Compound	Symmetry	Case	Functional	Remark	Result
ZrRu2N	P4/nmm, No. 129	-	PBEsol+DMFT	-	largest persistent d-electron local moment in the paramagnet 0.433 μ_B; largest equal-time local magnetic moment of any d shell 1.633 μ_B; quasiparticle mass renormalization 1.442
Hf2Mo3	R-3m, No. 166	-	PBEsol+DMFT	-	largest persistent d-electron local moment in the paramagnet 0.108 μ_B; largest equal-time local magnetic moment of any d shell 1.760 μ_B; quasiparticle mass renormalization 1.074
NiCdC6N6	Fm-3m, No. 225	-	PBEsol+DMFT	-	largest persistent d-electron local moment in the paramagnet 0.025 μ_B; largest equal-time local magnetic moment of any d shell 1.072 μ_B
LiTiPt2	P4/mmm	-	PBEsol+DMFT	-	largest persistent d-electron local moment in the paramagnet 0.136 μ_B; largest equal-time local magnetic moment of any d shell 1.551 μ_B; quasiparticle mass renormalization 1.107
Ni2C	P4_2/mnm, No. 136	using the Ni2N cell parameters	PBEsol+DMFT	-	largest persistent d-electron local moment in the paramagnet 0.000 μ_B; largest equal-time local magnetic moment of any d shell 1.041 μ_B; quasiparticle mass renormalization 1.198
NiWO4	P2/c, No. 13	pressure: 4 GPa	PBEsol+DMFT	-	largest persistent d-electron local moment in the paramagnet 1.821 μ_B; largest equal-time local magnetic moment of any d shell 1.875 μ_B
Ni2SiO4	Fd-3m, No. 227	(001) plane strained biaxially by +3%, remaining dimensions unchanged	PBEsol+DMFT	-	largest persistent d-electron local moment in the paramagnet 1.890 μ_B; largest equal-time local magnetic moment of any d shell 1.919 μ_B
MnIrP	P-62m, No. 189	-	PBEsol+DMFT	-	largest persistent d-electron local moment in the paramagnet 3.256 μ_B; largest equal-time local magnetic moment of any d shell 3.472 μ_B
Mg2Co2Ge	P4/mbm, No. 127	-	PBEsol+DMFT	-	largest persistent d-electron local moment in the paramagnet 0.182 μ_B; largest equal-time local magnetic moment of any d shell 1.338 μ_B; quasiparticle mass renormalization 1.397
Sc2MnCuAl4	Amm2, No. 38	-	PBEsol+DMFT	-	largest persistent d-electron local moment in the paramagnet 1.750 μ_B; largest equal-time local magnetic moment of any d shell 2.496 μ_B; quasiparticle mass renormalization 2.427
TaCo	Pm-3m, No. 221	-	PBEsol+DMFT	not the ground state	largest persistent d-electron local moment in the paramagnet 0.821 μ_B; largest equal-time local magnetic moment of any d shell 1.589 μ_B; quasiparticle mass renormalization 2.186
VMo3S7Se	P3m1, No. 156	using the NbMo3S7Se cell parameters	PBEsol+DMFT	-	largest persistent d-electron local moment in the paramagnet 0.519 μ_B; largest equal-time local magnetic moment of any d shell 1.821 μ_B; quasiparticle mass renormalization 1.501